r2SCAN+rVV10 gives triclinic C28H26N4O6 (P-1) an electrons per atom (filled shells, C 2p) of 2.7, a band centre from the valence band top (filled shells, C 2p) of -4.99 eV, an electrons per atom (filled shells, H 1s) of 0.6, a band centre from the valence band top (filled shells, H 1s) of -6.63 eV, an electrons per atom (filled shells, O 2p) of 4.7 and a band centre from the valence band top (filled shells, O 2p) of -3.62 eV. r2SCAN+U+rVV10 gives pyrochroite manganese dihydroxide (P-3m1) an electrons per atom (filled shells, Mn 3d) of 5.2, a band centre from the valence band top (filled shells, Mn 3d) of -2.28 eV, an electrons per atom (filled shells, O 2p) of 5.2, a band centre from the valence band top (filled shells, O 2p) of -4.47 eV, an electrons per atom (filled shells, H 1s) of 0.3 and a band centre from the valence band top (filled shells, H 1s) of -7.22 eV. r2SCAN+U gives orthorhombic Rb5NpF9 (Cmc21) an electrons per atom (filled shells, F 2p) of 5.7 and a band centre from the valence band top (filled shells, F 2p) of -2.93 eV. r2SCAN+rVV10 gives monoclinic CaLaCo (C2/m) an electrons per atom (filled shells, La 5d) of 2.6, a band centre from the Fermi level (filled shells, La 5d) of -1.34 eV, an electrons per atom (filled shells, La 4f) of 0.1, a band centre from the Fermi level (filled shells, La 4f) of -1.37 eV, an electrons per atom (filled shells, Co 3d) of 7.9 and a band centre from the Fermi level (filled shells, Co 3d) of -2.20 eV. DFT (r2SCAN) gives tetragonal Sc6AgGa2 (P42/mnm) an electrons per atom (filled shells, Sc 3d) of 1.8, a band centre from the Fermi level (filled shells, Sc 3d) of -1.21 eV, an electrons per atom (filled shells, Ag 4d) of 9.7, a band centre from the Fermi level (filled shells, Ag 4d) of -5.69 eV, an electrons per atom (filled shells, Ga 4s) of 1.3 and a band centre from the Fermi level (filled shells, Ga 4s) of -6.41 eV. DFT (r2SCAN) predicts that L12 ZrPt3 (Pm-3m) has an electrons per atom (filled shells, Zr 4d) of 2.9, a band centre from the Fermi level (filled shells, Zr 4d) of -4.68 eV, an electrons per atom (filled shells, Pt 5d) of 9.0 and a band centre from the Fermi level (filled shells, Pt 5d) of -4.49 eV. DFT (r2SCAN) gives hexagonal La3NiPt2Sn3 (P-62m) an electrons per atom (filled shells, La 5d) of 2.2, a band centre from the Fermi level (filled shells, La 5d) of -2.87 eV, an electrons per atom (filled shells, La 4f) of 0.2, a band centre from the Fermi level (filled shells, La 4f) of -2.20 eV, an electrons per atom (filled shells, Ni 3d) of 8.9 and a band centre from the Fermi level (filled shells, Ni 3d) of -2.01 eV. DFT (r2SCAN) predicts that La3Rh6Bi5 (Pmmn) has an electrons per atom (filled shells, La 5d) of 2.1, a band centre from the Fermi level (filled shells, La 5d) of -2.48 eV, an electrons per atom (filled shells, La 4f) of 0.2, a band centre from the Fermi level (filled shells, La 4f) of -1.74 eV, an electrons per atom (filled shells, Rh 4d) of 8.5 and a band centre from the Fermi level (filled shells, Rh 4d) of -2.36 eV. DFT (r2SCAN) predicts that Zr3MnNi8 (R3m) has an electrons per atom (filled shells, Zr 4d) of 3.2, a band centre from the Fermi level (filled shells, Zr 4d) of -2.75 eV, an electrons per atom (filled shells, Mn 3d) of 5.5, a band centre from the Fermi level (filled shells, Mn 3d) of -3.32 eV, an electrons per atom (filled shells, Ni 3d) of 8.8 and a band centre from the Fermi level (filled shells, Ni 3d) of -2.27 eV. r2SCAN+rVV10 predicts that monoclinic C4H14N2O6S2Zn (C2/c) has an electrons per atom (filled shells, N 2p) of 3.9, a band centre from the valence band top (filled shells, N 2p) of -7.38 eV, an electrons per atom (filled shells, H 1s) of 0.6, a band centre from the valence band top (filled shells, H 1s) of -6.08 eV, an electrons per atom (filled shells, Zn 3d) of 9.9 and a band centre from the valence band top (filled shells, Zn 3d) of -4.78 eV. DFT (r2SCAN) predicts that monoclinic Bi2Ti4O11 (bismuth tetratitanate) (C2/m) has an electrons per atom (filled shells, O 2p) of 4.9 and a band centre from the valence band top (filled shells, O 2p) of -2.58 eV. DFT (r2SCAN) predicts that monoclinic Ba3Au4Ga2 (C2/m) has an electrons per atom (filled shells, Ba 5p) of 6.0, a band centre from the Fermi level (filled shells, Ba 5p) of -13.83 eV, an electrons per atom (filled shells, Au 5d) of 9.7, a band centre from the Fermi level (filled shells, Au 5d) of -4.60 eV, an electrons per atom (filled shells, Ga 4s) of 1.6 and a band centre from the Fermi level (filled shells, Ga 4s) of -6.13 eV.